Computed values

## SiClN(CH3)2(ads) on IrSi(011) (b < a < c setting) with outermost Si layer
rev-vdW-DF2 results
remark: this method missed its lab check
formation energy (against CH4(g), NH3(g), SiH4(g), HCl(g) and H2(g)): -1.84 eV

## bulk MgO (Fm-3m), etch reaction MgO(s) + 2 HCl(g) + 2 CO(g) → MgCl2(CO)2(g) + H2O(g)
ωB97M-V//r2SCAN+rVV10 results
remark: only r2SCAN+rVV10 has a lab check's verdict
overall reaction energy per atom removed: 0.70 eV

## gaseous SnMe3(SMe), name: (methanethiolato)trimethyltin
PBE0-D3(BJ)//ωB97X-D3(BJ) results
remark: not checked against measurements
vertical ionization energy: 8.20 eV
adiabatic ionization energy: 7.92 eV

## amorphous In-Ga-Zn-O (In:Ga:Zn = 10:1:1), In atom (bonded to 5 O at 2.03 to 2.24 Å), non-defective cell, melt-quench realization 2
HSE06 on r2SCAN geometries results
remark: such values missed their lab check, which had only other elements; a learned potential made the glass
quadrupole coupling C_Q of ¹¹⁵In: -266 MHz

## reaction Al(C2H5)3* + RhCl3* → Al(C2H5)3Cl* + RhCl2* on the Al/Rh-terminated RhAl(110) surface
RPBE//rev-vdW-DF2 results
remark: this method puts whole depositions too far uphill
reaction energy (each species adsorbed separately): -0.74 eV

## polar Pca2₁ Hf0.5Zr0.5O2 containing Mg on 3.12% of cation sites together with compensating O-site vacancies on 1.56% of O sites, lattice-matched to the polar phase's (111) plane under -3% biaxial strain, own minimum-energy orientation, cation disorder from a single Zr16Hf15MgO63 SQS
r2SCAN+rVV10 results
remark: not checked against measurements
energy relative to the polar Pca21 film: 0.0 meV per formula unit

## two-atom system of uncharged Cs and Ta in free space, lowest electronic state found, unrestricted calculation
scalar-relativistic r2SCAN results
expectation value of S² (1.5 Å apart): 6.02
expectation value of S² (1.6 Å apart): 6.02
expectation value of S² (1.8 Å apart): 6.03
expectation value of S² (2 Å apart): 6.04
expectation value of S² (2.2 Å apart): 12.01
expectation value of S² (2.4 Å apart): 12.01

## substitutional copper on an tantalum site in a-Ta4N5, mean value over the sites sampled
RPBE on r2SCAN geometries results
remark: not checked against measurements; a learned potential made the glass; some hops differ from the host atom's; only 2 sites gave a value; sites were chosen for an easy hop of the host's atom
binding energy to a neighbouring Ta vacancy (positive if they attract): -0.42 eV

## NiAl (nickel monoaluminide) (Pm-3m), sulfur trapped by the nickel vacancy, S coordination: 8 Al + 6 Ni
PBEsol on rescaled r2SCAN geometries results
remark: not checked against measurements
binding energy of interstitial S to the vacancy (positive if they attract, without zero-point energy): 2.65 eV
binding energy of interstitial S to the vacancy (positive if they attract, with zero-point energy from r2SCAN): 2.69 eV

## Si-N bond-breaking reaction in wet etching of silicon nitride by aqueous F⁻ (cluster model Si(OH)2F-NHSiH3), associative attack at 1 molar etchant, with 3 more water molecules included explicitly
LC-ωPBE-D3(BJ)/SMD//B3LYP-D4 results
remark: this method missed its lab check; in ωB97M-V/SMD it lies below a neighboring minimum, so is no barrier from that side
Gibbs energy of the third transition state relative to the separated reactants (H transfer, 25 °C): 51.4 kJ/mol
Gibbs energy of the fourth transition state relative to the separated reactants (Si-N breaks, 25 °C): 37.9 kJ/mol

## two-atom system of uncharged Br and Nb in free space, lowest-lying state found, measured from the free-atom dissociation limit
scalar-relativistic ωB97M-V results
remark: not checked against measurements
interaction energy (0.7 Å apart): 688.5 eV
interaction energy (0.8 Å apart): 428.9 eV
interaction energy (0.9 Å apart): 277.1 eV
interaction energy (1 Å apart): 181.3 eV
interaction energy (1.1 Å apart): 119.5 eV
interaction energy (1.2 Å apart): 79.24 eV

## decomposition of adsorbed Ru(acac)(CO) to adsorbed Ru(CO) and adsorbed acetylacetonate on the (10-15) surface of ruthenium, acac: acetylacetonate
r2SCAN+rVV10//rev-vdW-DF2 results
remark: the same calculation in rev-vdW-DF2 missed its lab check; the barrier may be too low, as DFT didn't follow the whole path
activation barrier from the adsorbed reactant: 0.56 eV

## Cu (Fm-3m), under a constant hydrostatic pressure of 4 GPa, in tension along [100], other stresses relaxed, stress and strain counted from the hydrostatic state
r2SCAN results
remark: past the first instability in r2SCAN
strain enthalpy (at 10% tensile strain): 36.3 meV/atom
strain enthalpy (at 12.5% tensile strain): 57.5 meV/atom
strain enthalpy (at 15% tensile strain): 83.3 meV/atom
strain enthalpy (at 17.5% tensile strain): 113.8 meV/atom
strain enthalpy (at 20% tensile strain): 148.3 meV/atom
strain enthalpy (at 22.5% tensile strain): 186.5 meV/atom

## clean W(110) surface, reaction EtI → C2H4* + I* + H* (in which further bonds part too; EtI = iodoethane), cell footprint 1.13 nm²
r2SCAN+rVV10 results
remark: not checked against measurements; other bonds change too
reaction energy (from the separated reactants to the adsorbed products): -4.61 eV

## [SnCl3(H2O)3]+ + Cl- = [SnCl4(H2O)2] + H2O (aqueous)
ωB97M-V/SMD//B3LYP-D4 with 12 explicit outer waters results
remark: this method missed its lab check; the method's mean absolute error on like measurements is 1.8 log units
log10 of the binding constant at 25 °C: -0.6
standard Gibbs energy of reaction at 25 °C: 3.5 kJ/mol

## amorphous HfO2 with 6.7 OH/nm², reaction O-H* + Ru(tmm)(CO)3 → O-Ru(CO)3(tmm·H)* (Ru(tmm)(CO)3 = tricarbonyl(trimethylenemethane)ruthenium) at a full inhibitor layer of (dimethylamino)trimethylsilane (bound by SiMe3(NMe2) + H* → SiC3H9* + C2H7N; 2.5 per nm²), less one molecule per cell,, at a gas pressure of 10 Pa, in a 1.19 nm² simulation cell
transition-state theory on HSE06-D3(BJ)//r2SCAN+rVV10 results
remark: not checked against measurements; one patch of a glass that a learned potential made; with estimated vibrations
log10 of the rate constant of the reaction from the adsorbed state in s⁻¹ (250 °C): -7.8

## vanadium on W's site in free-standing monolayer 2H-WTe2
HSE06 results
remark: such sites, shapes and spins missed their lab check
distance from the V atom to its nearest neighbour, Te (charge -1): 2.68 Å
Bader charge of the V atom (charge -1): 1.07 e

## gas-phase silylation Si(CH3)3(N(CH3)2) + SiH4 → CH3N(CH3)Si(CH3)2SiH3 + CH4
ωB97X-D3(BJ) results
Si-Si distance (new bond in the first product): 2.35 Å
Si-Si Mayer bond order (new bond in the first product): 0.92
Hirshfeld charge on the Si at the reaction site in the first product: 0.32 e
H-C distance (new bond in the second product): 1.10 Å
H-C Mayer bond order (new bond in the second product): 1.00

## interstitial N at the Σ5 (310)[001] STGB in CaF2-type NiSi2, area per solute atom of 0.92 nm²
PBEsol results
remark: not checked against measurements; the fracture surfaces are metastable; the cut leaves faces that lie above the crystal's plain ones
Rice-Wang change in the work of separation per solute atom (negative if embrittling) (solute at its most stable site on either fracture surface): -0.58 eV

## the gas-phase ion-pair formation e⁻ + CuCp(N2) → Cu(N2)⁺ + Cp⁻ + e⁻
ωB97M-V//ωB97X-D3(BJ) results
remark: not checked against measurements
thermochemical threshold energy at 0 K: 8.22 eV

## otherwise H-terminated 4H-SiC(000-1) with bilayer steps, reaction GeH4(g) → GeH3* + H* (dissociative adsorption; GeH3 goes to the C atom and H to the Si atom) at an atom of a step's edge and a top atom bonded to it (bare Si and bare C), cell cross-section 2.62 nm² parallel to the surface
r2SCAN+rVV10 results
zero-point correction to the activation barrier (from the adsorbed state): 0.00 eV
zero-point correction to the transition-state energy (relative to the separated reactants): 0.04 eV
zero-point correction to the adsorption energy before reaction: 0.04 eV
zero-point correction to the reaction energy (from the separated reactants to the product): 0.10 eV

## gas-phase reaction Ge(NH2)2(NMe2)2 → Ge(NH2)(NMe2)2 + NH2
a collision-limit estimate on r2SCAN-D4//PBE0-D3(BJ) results
remark: not checked against measurements
log10 of an upper bound on the high-pressure rate constant in s⁻¹ (200 °C): -16.7
log10 of an upper bound on the high-pressure rate constant in s⁻¹ (300 °C): -10.4
log10 of an upper bound on the high-pressure rate constant in s⁻¹ (400 °C): -6.1

## dissociation of adsorbed Rh(acac)3 into adsorbed Rh(CH3C(O)CHC(CH2)O)(acac)2 and adsorbed H on Rh(111), acac: acetylacetonate
harmonic transition-state theory on RPBE//rev-vdW-DF2 results
remark: the reactant is unbound in this method, so this means little
log10 of the forward rate constant in s⁻¹ (200 °C): 8.9
log10 of the forward rate constant in s⁻¹ (300 °C): 9.6
log10 of the forward rate constant in s⁻¹ (400 °C): 10.1

## CH3NC/Mo(321) adsorption system
r2SCAN+rVV10//rev-vdW-DF2 results
remark: the same calculation in rev-vdW-DF2 missed its lab check
formation energy (against CH4(g), NH3(g) and H2(g)): 1.30 eV